Computed values

At the HISS level, an O vacancy with 2 N in place of 2 O beside it near the interface of amorphous HfO2 on monolayer MoS2 (1.1 Å from interface 1 on the amorphous HfO2 side) (remark: one site in one model; a metastable level in HSE06; involves a charge at which two N have bonded as N2 or its anion; the defect moves or rebonds away from this site; includes a wider rearrangement of the stack; the same calculation in HSE06 missed its lab check) shows an ε(+6/+5) − E_VBM (monolayer MoS2) of 1.60 eV and an ε(+5/+4) − E_VBM (monolayer MoS2) of 1.52 eV.
According to r2SCAN+rVV10, a near-interface hydrogen interstitial in a-SiO2/ML-MoS2 (z = 5.1 Å into a-SiO2 (z = 0 at interface 2), nearest bonded atoms 1 O at q = +1 and 1 Si at q = -1) (remark: one site in one model; one charge is only metastable; its depth differs with its charge; the same calculation in HSE06 missed its lab check) has an ε(+1/0) − E_VBM (monolayer MoS2) of 2.10 eV.
At the HISS level, an O vacancy near the interface of amorphous Al2O3 on monolayer MoS2 (interface 1, depth 6.2 Å into a-Al2O3, 3 aluminum neighbors) (remark: one site in one model; one charge is only metastable; the same calculation in HSE06 missed its lab check) shows an ε(+1/0) − E_VBM (monolayer MoS2) of 2.80 eV.